DFT results

- glassy (ZrO<sub>2</sub>)<sub>0.65</sub>(La<sub>2</sub>O<sub>3</sub>)<sub>0.16</sub>(Ta<sub>2</sub>O<sub>5</sub>)<sub>0.067</sub>(HfO<sub>2</sub>)<sub>0.123</sub>: r²SCAN+rVV10 (remark: a learned potential made the glass) mass density 6.376 g/cm³, Young's modulus of elasticity 122 GPa, average coordination number of the cations 6.60, average nearest-neighbor bond length 2.224 Å, ΔE<sub>f</sub> -3.65 eV atom⁻¹
- glassy Ge<sub>20</sub>Te<sub>67</sub>Se<sub>13</sub> (at.%): r²SCAN+rVV10 (remark: a learned potential made the glass) mass density 5.280 g/cm³, Young's modulus of elasticity 20.1 GPa, average coordination number Z 2.51, average nearest-neighbor bond length 2.658 Å, ΔE<sub>f</sub> 0.0330 eV atom⁻¹
- glassy (SnO<sub>2</sub>)<sub>0.436</sub>(In<sub>2</sub>O<sub>3</sub>)<sub>0.212</sub>(ZrO<sub>2</sub>)<sub>0.206</sub>(ZnO)<sub>0.145</sub>: r²SCAN+rVV10 (remark: a learned potential made the glass) mass density 6.400 g/cm³, Young's modulus of elasticity 115 GPa, average coordination number of the cations 5.70, average nearest-neighbor bond length 2.103 Å, ΔE<sub>f</sub> -2.09 eV atom⁻¹
- glassy (HfO<sub>2</sub>)<sub>0.614</sub>(La<sub>2</sub>O<sub>3</sub>)<sub>0.136</sub>(ZrO<sub>2</sub>)<sub>0.136</sub>(SiO<sub>2</sub>)<sub>0.114</sub>: r²SCAN+rVV10 (remark: a learned potential made the glass) mass density 7.500 g/cm³, Young's modulus of elasticity 116 GPa, average coordination number of the cations 6.34, average nearest-neighbor bond length 2.195 Å, ΔE<sub>f</sub> -3.67 eV atom⁻¹
- glassy Zr<sub>0.53</sub>Mg<sub>0.47</sub>O<sub>0.67</sub>N<sub>0.57</sub>: r²SCAN+rVV10 (remark: a learned potential made the glass) mass density 4.459 g/cm³, Young's modulus of elasticity 129 GPa, average coordination number of the cations 5.03, average nearest-neighbor bond length 2.108 Å, ΔE<sub>f</sub> -2.37 eV atom⁻¹
- glassy ZnO–SnO<sub>2</sub> (54 mol% ZnO, 46 mol% SnO<sub>2</sub>): r²SCAN+rVV10 (remark: a learned potential made the glass) mass density 6.243 g/cm³, Young's modulus of elasticity 115 GPa, average coordination number of the cations 5.16, average nearest-neighbor bond length 2.045 Å, ΔE<sub>f</sub> -1.67 eV atom⁻¹
- glassy ZnO-SnO<sub>2</sub>-In<sub>2</sub>O<sub>3</sub> (molar ratio 83.3:12.5:4.2): r²SCAN+rVV10 (remark: a learned potential made the glass) mass density 5.891 g/cm³, Young's modulus of elasticity 102 GPa, average coordination number of the cations 4.47, average nearest-neighbor bond length 2.015 Å, ΔE<sub>f</sub> -1.60 eV atom⁻¹
- glassy Ge<sub>5</sub>Si<sub>13</sub>As<sub>27</sub>Te<sub>28.6</sub>Se<sub>26.4</sub> (at.%): a learned potential mass density 4.328 g/cm³, number density n 30.71 atoms/nm³, MCN 2.658
- glassy Si<sub>0.95</sub>Al<sub>0.05</sub>O<sub>0.73</sub>N<sub>0.83</sub>: r²SCAN+rVV10 (remark: a learned potential made the glass) mass density 2.827 g/cm³, Young's modulus of elasticity 176 GPa, average coordination number of the cations 4.02, average nearest-neighbor bond length 1.704 Å, ΔE<sub>f</sub> -1.87 eV atom⁻¹
- glassy HfO<sub>0.96</sub>N<sub>0.69</sub>: r²SCAN+rVV10 (remark: a learned potential made the glass) mass density 10.04 g/cm³, Young's modulus of elasticity 161 GPa, average coordination number of the cations 5.99, average nearest-neighbor bond length 2.131 Å, ΔE<sub>f</sub> -2.85 eV atom⁻¹
- glassy (Al<sub>2</sub>O<sub>3</sub>)<sub>0.399</sub>(BaO)<sub>0.308</sub>(TiO<sub>2</sub>)<sub>0.294</sub>: r²SCAN+rVV10 (remark: a learned potential made the glass) mass density 3.848 g/cm³, Young's modulus of elasticity 84.0 GPa, average coordination number of the cations 5.21, average nearest-neighbor bond length 2.151 Å, ΔE<sub>f</sub> -3.28 eV atom⁻¹
- glassy Ge<sub>30</sub>As<sub>25</sub>Se<sub>45</sub> (at.%): r²SCAN+rVV10 (remark: a learned potential made the glass) mass density 4.565 g/cm³, Young's modulus of elasticity 25.5 GPa, average coordination number Z 2.82, average nearest-neighbor bond length 2.431 Å, ΔE<sub>f</sub> -0.0921 eV atom⁻¹
- non-crystalline Fe<sub>61</sub>B<sub>20</sub>P<sub>19</sub> (at.%): DFT (r2SCAN) (remark: a learned potential made the glass) mass density 6.685 g/cm³, average coordination number Z 11.2, average nearest-neighbor bond length 2.423 Å, ΔE<sub>f</sub> -0.0960 eV atom⁻¹
- glassy SnO<sub>2</sub>–Ga<sub>2</sub>O<sub>3</sub>–In<sub>2</sub>O<sub>3</sub> (71 mol% SnO<sub>2</sub>, 20.6 mol% Ga<sub>2</sub>O<sub>3</sub>, 8.4 mol% In<sub>2</sub>O<sub>3</sub>): r²SCAN+rVV10 (remark: a learned potential made the glass) mass density 6.212 g/cm³, Young's modulus of elasticity 124 GPa, average coordination number of the cations 5.50, average nearest-neighbor bond length 2.037 Å, ΔE<sub>f</sub> -1.82 eV atom⁻¹
- amorphous Si19Se54.3Te26.7: a learned potential mass density 4.050 g/cm³, number density n 29.64 atoms/nm³, MCN 2.414
- glassy (In<sub>2</sub>O<sub>3</sub>)<sub>0.571</sub>(Al<sub>2</sub>O<sub>3</sub>)<sub>0.214</sub>(ZnO)<sub>0.214</sub>: r²SCAN+rVV10 (remark: a learned potential made the glass) mass density 6.027 g/cm³, Young's modulus of elasticity 117 GPa, average coordination number of the cations 5.20, average nearest-neighbor bond length 2.072 Å, ΔE<sub>f</sub> -2.10 eV atom⁻¹
- glassy As<sub>29</sub>Sb<sub>20</sub>Te<sub>51</sub> (at.%): r²SCAN+rVV10 (remark: a learned potential made the glass) mass density 5.589 g/cm³, Young's modulus of elasticity 21.0 GPa, average coordination number Z 2.62, average nearest-neighbor bond length 2.749 Å, ΔE<sub>f</sub> 0.0660 eV atom⁻¹
- glassy Si<sub>0.36</sub>Al<sub>0.33</sub>Sr<sub>0.31</sub>O<sub>0.73</sub>N<sub>0.53</sub>: r²SCAN+rVV10 (remark: a learned potential made the glass) mass density 3.473 g/cm³, Young's modulus of elasticity 106 GPa, average coordination number of the cations 4.86, average nearest-neighbor bond length 2.135 Å, ΔE<sub>f</sub> -2.36 eV atom⁻¹
- glassy ZrO<sub>2</sub>-HfO<sub>2</sub> (molar ratio 66:34): r²SCAN+rVV10 (remark: a learned potential made the glass) mass density 6.929 g/cm³, Young's modulus of elasticity 138 GPa, average coordination number of the cations 6.58, average nearest-neighbor bond length 2.125 Å, ΔE<sub>f</sub> -3.69 eV atom⁻¹
- glassy Ga<sub>17</sub>Ge<sub>10</sub>Sb<sub>43</sub>S<sub>30</sub> (at.%): r²SCAN+rVV10 (remark: a learned potential made the glass) mass density 4.975 g/cm³, Young's modulus of elasticity 41.3 GPa, average coordination number Z 3.21, average nearest-neighbor bond length 2.588 Å, ΔE<sub>f</sub> -0.225 eV atom⁻¹
- glassy As<sub>39</sub>Sb<sub>20</sub>Se<sub>14.3</sub>S<sub>26.6</sub> (at.%): a learned potential mass density 4.227 g/cm³, number density n 34.66 atoms/nm³, MCN 2.631
- glassy (Al<sub>2</sub>O<sub>3</sub>)<sub>0.297</sub>(HfO<sub>2</sub>)<sub>0.319</sub>(Sc<sub>2</sub>O<sub>3</sub>)<sub>0.152</sub>(SiO<sub>2</sub>)<sub>0.232</sub>: r²SCAN+rVV10 (remark: a learned potential made the glass) mass density 4.712 g/cm³, Young's modulus of elasticity 122 GPa, average coordination number of the cations 5.08, average nearest-neighbor bond length 1.936 Å, ΔE<sub>f</sub> -3.40 eV atom⁻¹
- glassy SnO<sub>2</sub>–In<sub>2</sub>O<sub>3</sub>–Ga<sub>2</sub>O<sub>3</sub> (63.9 mol% SnO<sub>2</sub>, 19.7 mol% In<sub>2</sub>O<sub>3</sub>, 16.3 mol% Ga<sub>2</sub>O<sub>3</sub>): r²SCAN+rVV10 (remark: a learned potential made the glass) mass density 6.479 g/cm³, Young's modulus of elasticity 125 GPa, average coordination number of the cations 5.55, average nearest-neighbor bond length 2.062 Å, ΔE<sub>f</sub> -1.82 eV atom⁻¹
- glassy (In<sub>2</sub>O<sub>3</sub>)<sub>0.584</sub>(Al<sub>2</sub>O<sub>3</sub>)<sub>0.186</sub>(SiO<sub>2</sub>)<sub>0.23</sub>: r²SCAN+rVV10 (remark: a learned potential made the glass) mass density 5.606 g/cm³, Young's modulus of elasticity 104 GPa, average coordination number of the cations 5.16, average nearest-neighbor bond length 2.037 Å, ΔE<sub>f</sub> -2.24 eV atom⁻¹